First-principles data

Compound & Space group & Functional & Remark & top zone-centre optical mode [cm^-1] \\
\hline
Sr2NbO3N & Cmcm & DFT-r2SCAN & has imaginary modes; without LO-TO splitting & 957 \\
CaZr(BO3)2 & R-3 & DFT-r2SCAN & without LO-TO splitting & 1239 \\
Rh5Ge3 & Pbam & DFT-r2SCAN & has imaginary modes; without LO-TO splitting & 289 \\
V2B3 & Cmcm & DFT-r2SCAN & without LO-TO splitting & 934 \\